Calculated properties

Task: estimate the r2SCAN result for BaAgAuGa2 [Imm2].
Answer: field gradient Vzz (Au) 21.2 ×10²¹ V/m², field gradient's asymmetry (Au) 0.27, quadrupole coupling size (Au) 280 MHz and highest NQR line (Au) 142 MHz

Task: estimate the r2SCAN+rVV10 result for AuSn6Se3S2 [C2/m].
Answer: field gradient Vzz (Au) 3.30 ×10²¹ V/m², field gradient's asymmetry (Au) 0.14, quadrupole coupling size (Au) 43.6 MHz and highest NQR line (Au) 21.9 MHz

Task: estimate the r2SCAN result for SrPt2In7 [I4/mmm].
Answer: field gradient Vzz (Pt) 2.95 ×10²¹ V/m² and field gradient's asymmetry (Pt) 0.00

Q: What does r2SCAN+rVV10 give for HgZrSe2 [R-3m]?
A: The field gradient Vzz (Hg) is -0.14 ×10²¹ V/m², the field gradient's asymmetry (Hg) is 0.00, the quadrupole coupling size (Hg) is 1.31 MHz and the highest NQR line (Hg) is 0.653 MHz.

Task: estimate the r2SCAN+rVV10 result for TlHgSnBr5 [C2/c].
Answer: field gradient Vzz (Hg) -10.0 ×10²¹ V/m², field gradient's asymmetry (Hg) 0.09, quadrupole coupling size (Hg) 93.7 MHz and highest NQR line (Hg) 46.9 MHz

Task: estimate the r2SCAN result for HfZr2Pt [Imm2].
Answer: field gradient Vzz (Hf) 13.2 ×10²¹ V/m², field gradient's asymmetry (Hf) 0.60, quadrupole coupling size (Hf) 1080 MHz, highest NQR line (Hf) 223 MHz, field gradient Vzz (Pt) 18.1 ×10²¹ V/m² and field gradient's asymmetry (Pt) 0.28

Task: estimate the r2SCAN result for HfPd2Pt5 [Fmmm].
Answer: field gradient Vzz (Hf) -5.77 ×10²¹ V/m², field gradient's asymmetry (Hf) 0.47, quadrupole coupling size (Hf) 470 MHz, highest NQR line (Hf) 98.4 MHz and field gradient Vzz (Pd) 0.60 ×10²¹ V/m²

Task: estimate the r2SCAN result for Y2Pt3AgSn4 [P-4m2].
Answer: field gradient Vzz (Ag) -0.53 ×10²¹ V/m²

Q: What does r2SCAN give for PtTl2 [I4/mcm]?
A: The field gradient Vzz (Pt) is -14.7 ×10²¹ V/m² and the field gradient's asymmetry (Pt) is 0.00.

Q: What does r2SCAN give for Ti2PdPtAl2 [P-6m2]?
A: The field gradient Vzz (Pt) is 20.6 ×10²¹ V/m² and the field gradient's asymmetry (Pt) is 0.00.

Task: estimate the r2SCAN result for Hf3RhIr2 [P4/mmm].
Answer: field gradient Vzz (Ir) -9.80 ×10²¹ V/m², field gradient's asymmetry (Ir) 0.00, quadrupole coupling size (Ir) 193 MHz and highest NQR line (Ir) 96.7 MHz

Q: What does r2SCAN give for La2IrZn [P2_1/m]?
A: The field gradient Vzz (Ir) is 21.2 ×10²¹ V/m², the field gradient's asymmetry (Ir) is 0.04, the quadrupole coupling size (Ir) is 417 MHz and the highest NQR line (Ir) is 209 MHz.

Task: estimate the r2SCAN result for Ir2AuB2 [I4/mmm].
Answer: field gradient Vzz (Ir) 9.55 ×10²¹ V/m², field gradient's asymmetry (Ir) 0.00, quadrupole coupling size (Ir) 188 MHz, highest NQR line (Ir) 94.2 MHz, field gradient Vzz (Au) 11.1 ×10²¹ V/m² and field gradient's asymmetry (Au) 0.00

Q: What does r2SCAN give for Sc4Co3Au [P4/mmm]?
A: The field gradient Vzz (Au) is -23.6 ×10²¹ V/m², the field gradient's asymmetry (Au) is 0.00, the quadrupole coupling size (Au) is 312 MHz and the highest NQR line (Au) is 156 MHz.

Task: estimate the r2SCAN result for Ca2Ir2B [Immm].
Answer: field gradient Vzz (Ir) 30.7 ×10²¹ V/m² and field gradient's asymmetry (Ir) 0.96

Task: estimate the r2SCAN result for Sr2Pd3Au4 [Fmmm].
Answer: field gradient Vzz (Au) -19.9 ×10²¹ V/m² and field gradient's asymmetry (Au) 0.03

Q: What does r2SCAN give for TaIr5Ga4 [P4/mmm]?
A: The field gradient Vzz (Ta) is 4.00 ×10²¹ V/m², the quadrupole coupling size (Ta) is 307 MHz and the highest NQR line (Ta) is 65.8 MHz.

Q: What does r2SCAN give for La6ZnGa [I4/mmm]?
A: The field gradient Vzz (Zn) is -2.64 ×10²¹ V/m², the field gradient's asymmetry (Zn) is 0.00, the quadrupole coupling size (Zn) is 7.79 MHz and the highest NQR line (Zn) is 2.34 MHz.

Task: estimate the r2SCAN+rVV10 result for CaAu2SnS4 [I222].
Answer: field gradient Vzz (Au) -49.7 ×10²¹ V/m² and field gradient's asymmetry (Au) 0.04

Task: estimate the r2SCAN result for Rh4PtGa [Cmmm].
Answer: field gradient Vzz (Pt) -9.01 ×10²¹ V/m² and field gradient's asymmetry (Pt) 0.49

Q: What does r2SCAN give for La6RhAu2 [P2_1/c]?
A: The field gradient Vzz (Rh) is 4.83 ×10²¹ V/m², the field gradient's asymmetry (Rh) is 0.80, the field gradient Vzz (Au) is 14.7 ×10²¹ V/m², the field gradient's asymmetry (Au) is 0.92, the quadrupole coupling size (Au) is 195 MHz and the highest NQR line (Au) is 110 MHz.

Task: estimate the r2SCAN result for ordered Hf0.5Ti0.5Ir [Cmcm].
Answer: field gradient Vzz (Hf) -4.39 ×10²¹ V/m², field gradient's asymmetry (Hf) 0.78, quadrupole coupling size (Hf) 358 MHz and highest NQR line (Hf) 71.7 MHz

Task: estimate the r2SCAN result for MgMnIr2 [P4/mmm].
Answer: field gradient Vzz (Ir) 3.93 ×10²¹ V/m², field gradient's asymmetry (Ir) 0.55, quadrupole coupling size (Ir) 77.4 MHz and highest NQR line (Ir) 40.6 MHz

Task: estimate the r2SCAN result for Ni4Au2Sn7 [C2/m].
Answer: field gradient Vzz (Au) -22.0 ×10²¹ V/m², field gradient's asymmetry (Au) 0.92, quadrupole coupling size (Au) 291 MHz and highest NQR line (Au) 164 MHz